{"formula": "GeBi2Te4", "case": "two-dimensional structure, ε_biax = -1.6% in plane", "xc": "revPBE", "theoretical minimum direct band gap [eV]": 0.791}
{"formula": "hexagonal germanium carbide", "sg": "No. 194", "xc": "DFT-HSE06", "theoretical minimum direct band gap [eV]": 1.140}
{"formula": "monoclinic Ge4SSeTe2", "sg": "No. 6", "xc": "HSE06@PBE", "theoretical minimum direct band gap [eV]": 0.864}
{"formula": "rhombohedral Ga3BAs4", "sg": "No. 160", "xc": "SCAN", "remark": "doubtful: the gap is so narrow that the bands may be crossed or inverted", "theoretical minimum direct band gap [eV]": 0.048}